tetragonal BaMoRuAs2 (barium molybdenum ruthenium arsenide) (#119) by optB86b-vdW → DOS near E_F (about ±0.2 eV) 0.983 states/eV per atom
ZrTiPd (P4/nmm), -0.8% biaxial strain in the (001) plane by hybrid DFT (HSE06) → DOS near E_F (about ±0.2 eV) 0.630 states/eV per atom, strain energy 1.171 meV per atom, ⟨σ_∥⟩ (tension positive) -1.046 GPa